tetragonal Ca₂ScRh₅Ge₂ (P4/mbm, #127) / r2SCAN meta-GGA / states at the Fermi level: 0.33 per eV per atom
CrNi7 (P4/mmm) / r2SCAN meta-GGA / states at the Fermi level: 1.34 per eV per atom
tetragonal V₇Os (I4/mmm, #139) / r2SCAN meta-GGA / states at the Fermi level: 1.02 per eV per atom
orthorhombic TiNbIrPt (Pmmm, #47) / r2SCAN meta-GGA / states at the Fermi level: 0.90 per eV per atom
tetragonal FeRh₄Ga₃ (P4/mmm, #123) / r2SCAN meta-GGA / states at the Fermi level: 0.28 per eV per atom
orthorhombic ScCoAl₃ (Pnma, #62) / r2SCAN meta-GGA / states at the Fermi level: 0.42 per eV per atom
Mn2ScSe3 (C2/m) / r2SCAN meta-GGA / states at the Fermi level: 0.18 per eV per atom
Ba2Pt6ZnAs (C2/m) / r2SCAN meta-GGA / states at the Fermi level: 0.36 per eV per atom
Y2BiWO8 (Cmmm) / r2SCAN meta-GGA / states at the Fermi level: 0.15 per eV per atom
orthorhombic Y₆PdAg₅ (Cmmm, #65) / r2SCAN meta-GGA / states at the Fermi level: 0.57 per eV per atom
orthorhombic Pd₂Ag₅Al (Pbam, #55) / r2SCAN meta-GGA / states at the Fermi level: 0.30 per eV per atom
hexagonal LaPd₆P₄ (P6̄m2, #187) / r2SCAN meta-GGA / states at the Fermi level: 0.41 per eV per atom
orthorhombic La₃Au₂N (Cmcm, #63) / r2SCAN meta-GGA / states at the Fermi level: 0.59 per eV per atom
monoclinic NiPd₂Sn₆ (P2₁/c, #14) / r2SCAN meta-GGA / states at the Fermi level: 0.37 per eV per atom
orthorhombic KGaSb (Pmmn, #59) / r2SCAN+rVV10 / states at the Fermi level: 0.19 per eV per atom
rhombohedral Y₈P₃NS₃ (R3̄m, #166) / r2SCAN meta-GGA / states at the Fermi level: 0.49 per eV per atom
BaRhInSn (R3m) / r2SCAN meta-GGA / states at the Fermi level: 0.60 per eV per atom
monoclinic BaIr₂Ge₂ (P2₁/c, #14) / r2SCAN meta-GGA / states at the Fermi level: 0.34 per eV per atom
cubic Ba₂InHfO₆ (Fm3̄m, #225) / r2SCAN meta-GGA / states at the Fermi level: 0.55 per eV per atom
orthorhombic ZrCuIn (Cmcm, #63) / r2SCAN meta-GGA / states at the Fermi level: 0.46 per eV per atom
tetragonal Ba₄MnSb₄ (P4₂/nmc, #137) / r2SCAN+rVV10 / states at the Fermi level: 0.49 per eV per atom
La2PtGa3 (Pmm2) / r2SCAN meta-GGA / states at the Fermi level: 0.81 per eV per atom
Pd3Cu4Au2 (C2/m) / r2SCAN meta-GGA / states at the Fermi level: 0.26 per eV per atom
orthorhombic Y₃Co₆Ge₅ (Pmmn, #59) / r2SCAN meta-GGA / states at the Fermi level: 0.41 per eV per atom